Simulation summary

Compound; Symmetry; System; Functional; Remark; S at carrier concentration 1e+18 cm⁻³ and T = 600 K [uV/K]; S at carrier concentration 1e+19 cm⁻³ and T = 600 K [uV/K]; S at carrier concentration 1e+20 cm⁻³ and T = 600 K [uV/K]; S at carrier concentration 1e+21 cm⁻³ and T = 600 K [uV/K]
Na3Bi; Fm-3m; holes; r2SCAN + SOC; The undoped crystal's own electrons and holes change the coefficient by 10 μV/K or more up to 10¹⁹ per cm³ at 300 K, up to 10²⁰ at 600 K and up to 10²⁰ at 900 K, and the second set's often at heavier doping and lower temperature too. Those values, of which some even have their sign reversed, hang on the gap, and on giving electrons and holes the same relaxation time. r2SCAN can close a real gap. HSE06 gives these bands no gap; -61; 15; 201; 94
Hg₂Ge₂AsP₃; C2, monoclinic; holes; r2SCAN + SOC; The undoped crystal's own electrons and holes change the coefficient by 10 μV/K or more up to 10¹⁸ per cm³ at 300 K, up to 10¹⁹ at 600 K and up to 10¹⁹ at 900 K, and the second set's often at heavier doping and lower temperature too. Those values, of which some even have their sign reversed, hang on the gap, and on giving electrons and holes the same relaxation time. r2SCAN usually makes a gap too narrow. HSE06 gives these bands a gap of 0.49 eV; -11; 259; 169; 79
YOF; Fddd, orthorhombic; holes; HSE06 + SOC; -; 799; 601; 404; 213
Bi2Ti2O7; Fd-3m; holes; r2SCAN + SOC; -; 862; 664; 465; 265